Computed values

PtSeTe on MoSSe by r2SCAN+rVV10 → binding energy between the layers 15.9 meV/Å^2, separation between the two sheets 3.70 Å, interface dipole potential step -0.0505 eV
monolayer WS₂ stacked on monolayer ZrS₂ by r2SCAN+rVV10 → binding energy between the layers 15.7 meV/Å^2, separation between the two sheets 3.37 Å, interface dipole potential step -0.0568 eV